Calculated properties

rhombohedral CuAsC2O6 in #148
functional: PBEsol
remark: doubtful
average electron effective mass: 1.85 m_e

monoclinic ScInGa2O6 in #8
functional: PBEsol
average electron effective mass: 0.30 m_e

rhombohedral GeBi2Sb2I2 in #166
functional: vdW-DF-cx
remark: doubtful: the gap is so narrow that the bands may be inverted
average electron effective mass: 0.07 m_e

Sc3BN4 in Pm, at 6 GPa
functional: RPBE
average electron effective mass: 0.87 m_e

tetragonal LaYAl2O6 in #121, +1.6% axial strain in the [100] direction
functional: PBEsol
average electron effective mass: 0.64 m_e

MgZnSi2O6 in R3, +0.5% biaxial strain in the (10-10) plane
functional: PBEsol
average electron effective mass: 0.38 m_e

orthorhombic HgPNI2 in #38
functional: LDA
remark: doubtful: the k-points may have missed a band edge, or a crossing of bands
average electron effective mass: 0.80 m_e

monoclinic Sc7InN8 in #12, ε_biax = +1% in the (010) plane
functional: PBE
remark: doubtful
average electron effective mass: 0.28 m_e

orthorhombic Ba2SrTi3O9 in #65, +0.8% axial strain in the [100] direction
functional: r2SCAN
remark: doubtful: the result may have an error that comes from the set-up or the analysis
average electron effective mass: 0.64 m_e

monoclinic LaHO2 in #11
functional: PBEsol
average electron effective mass: 0.53 m_e

tetragonal Pb3ZrTi2O9 in #99, ε_biax = +2% in the (001) plane
functional: PBE
average electron effective mass: 0.84 m_e

orthorhombic TiSiO4 in #65, ε_biax = +1.5% in the (010) plane
functional: PBE
average electron effective mass: 0.80 m_e

rhombohedral Zn2SnSiO6 in #146
functional: PBEsol
average electron effective mass: 0.25 m_e

orthorhombic SnSiO4 in #65
functional: AM05
average electron effective mass: 0.26 m_e

rhombohedral HfZr2GeO8 in #166
functional: PBEsol
remark: doubtful
average electron effective mass: 2.04 m_e

cubic Cs4SnS4 in #215
functional: PBEsol
average electron effective mass: 0.52 m_e

tetragonal LiBPbO4 in #82
functional: PBE
average electron effective mass: 0.62 m_e

orthorhombic Al5NP4 in #44, +1.6% uniaxial deformation along [010], cell otherwise fixed
functional: PBE
average electron effective mass: 0.46 m_e

cubic KLaTi2O6 in #225
functional: PBEsol+U
average electron effective mass: 0.61 m_e

CdS in P63mc
functional: PBEsol
average electron effective mass: 0.11 m_e
observed: CdS (phase not stated): electron mass 0.21 m_e (averaged effective mass)

hexagonal GaBNP in #187
functional: r2SCAN+D3(BJ)
average electron effective mass: 0.25 m_e

W4SSe6Te in Cm
functional: rev-vdW-DF2
remark: doubtful
average electron effective mass: 0.49 m_e

rhombohedral In3Ga3AlP7 in #160
functional: PBE
average electron effective mass: 0.08 m_e

monoclinic AgHgBiS3 in #9
functional: LDA
average electron effective mass: 0.40 m_e